First-principles data

Task: estimate the LAK with a full core hole on r2SCAN geometries result for an O atom (of a hydroxyl; neighbours In at 2.02 Å (which has 4 O), In at 2.12 Å (5 O); H at 0.996 Å; 1.0 Å from the defect) at interstitial H (charge +1; as a hydroxyl; nearest metals Zn at 2.4 Å, In at 2.5 Å, In at 2.7 Å, In at 2.7 Å and Zn at 3.6 Å) in underdense amorphous InGaZnO4 of density 5.24 g/cm³ (remark: such values missed their lab check; a learned potential made the glass).
Answer: shift in the O K-edge absorption threshold with respect to the same atom without the defect 2.00 eV and shift of the intensity-weighted mean energy of the O K-edge absorption vs. the same atom with the defect absent 1.07 eV